La₄PdPS₂ in No. 10 was studied in BLYP, where its average volume per atom equals 28.6 Å³/atom. A (100)-oriented surface of CoAu₈ in No. 139 (17.4 Å thick film) was studied in DFT-PBEsol (remark: not the ground state; doubtful), where its specific surface energy equals 1.27 J m⁻². Within DFT-r2SCAN, the (110) surface of SnGe2 in Imma (4.0 Å film, hydrogen-capped) is found to have a CBM depth below vacuum of 2.64 eV. LuTlPo₂ in No. 166 was studied in optB88-vdW, where its average volume per atom equals 36.4 Å³/atom. A neutral vacant bismuth site (site 2 of 3) in Cu₂Bi₅O₁₂ in No. 12 (periodic cell with 38 atoms) was studied in DFT-r2SCAN, where its average outward relaxation of the first-neighbor shell around the defect equals 0.220 Å and its largest displacement of a host atom equals 0.784 Å. Ga substituting for Al (next to 8 Al and 6 Cr) in CrAl2 in Cmcm (1 in 32) was studied in DFT-r2SCAN, where its substitution energy equals 0.26 eV. A neutral vacant lanthanum site in MgLa₂Au₃Ga₄ in No. 115 (periodic cell with 30 atoms) was studied in SOGGA, where its average DOS within approximately ±0.4 eV of the Fermi level equals 0.533 states/eV per atom. A (110)-oriented surface of ordered W₀.₅Mo₀.₅Al in No. 99 (4.6 Å thick film) was studied in DFT-r2SCAN, where its specific surface energy equals 1.88 J m⁻². CsRbMgCrH₆ in No. 156 was studied in DFT (LDA), where its heat of formation equals -0.34 eV/atom. Within DFT-HSE06, a (110)-oriented surface of RhCo₂Ni in No. 99 (5.4 Å thick film) is found to have a calculated VBM–CBM gap of 0.00 eV. Within WC, a (112̄0)-oriented surface of Ge₂Te₃ in No. 166 (10.1 Å thick film) (remark: doubtful: it includes the strain energy of another functional's geometry) is found to have a specific surface energy of 0.38 J m⁻². Within DFT-r2SCAN, a neutral vacant tin site (site 2 of 2) in ScPt₁₂Sn₃ in No. 123 (periodic cell with 32 atoms) is found to have an average DOS within approximately ±0.4 eV of the Fermi level of 0.568 states/eV per atom.